First-principles data

initially unpassivated ruthenium (101̄0) surface with chlorine adsorbed to an areal density of 4.4 atoms/nm², reaction Cl(g) → Cl(surface), surface unit cell of 0.92 nm² by rev-vdW-DF2//r2SCAN+rVV10 (remark: r2SCAN+rVV10 missed its lab check; its electronic state is in doubt; r2SCAN+rVV10's magnetism here may be an artefact) => ΔEr averaged over coverage from 0 to this value -4.06 eV
the second transition state in the aqueous cleavage of the Si-N bond of SiF3-N(CH3)SiH3 (a cluster model of SiCN) by HF2⁻, 3 further explicit waters, etchant at 1 mol/L, associative path; at this point: H transfer by B3LYP-D4/C-PCM => Si–N(leaving group) distance 1.804 Å, magnitude of the imaginary frequency ν‡ 458 1/cm
uncovered (111) face of platinum, surface Pt atom (bonded to 9 Pt, and to N of the adsorbate; 0.2 Å above the adsorbate-free surface's top heavy atom) beside reacted NF3 (split into FN (on Pt) and 2 × F (on Pt)), θ = 0.94 nm⁻² by r2SCAN+rVV10 (remark: other products may be lower) => shortest Pt–Pt bond length 2.78 Å, maximum Pt–Pt bond length 2.95 Å, r(Pt_surf–N_ads) 1.82 Å
amorphous In-Ga oxide (In:Ga = 1:2), O atom (bonded to 3 Ga; 2.59 Å from the defect) at an O vacancy with one H 3.4 Å away (charge +1; as H on metal; the missing O was bonded to 1 In and 3 Ga; the metals nearest to the vacant site are Ga at 1.8 Å, Ga at 2.0 Å, Ga at 2.2 Å, In at 2.7 Å and Ga at 3.3 Å) by r²SCAN (remark: not checked against measurements; a learned potential made the glass; without the cell's charged background, about 0.2 eV higher per unit of positive charge; with the core hole its sign may differ) => initial-state O 1s core-level binding energy shift relative to the O average in the defect-free film -0.12 eV, change in the atom's initial-state O 1s binding energy on introducing the defect -0.21 eV